DFT (PBEsol) run on boron grain-boundary diffusion along the CSL Σ5 (310)[001] symmetric tilt boundary in face-centred cubic iridium (remark: the same calculation in r2SCAN missed its lab check) finished: migration barrier of the interstitial B (along [001]) = 1.27 eV, migration barrier of the interstitial B (along [1-30]) = 1.17 eV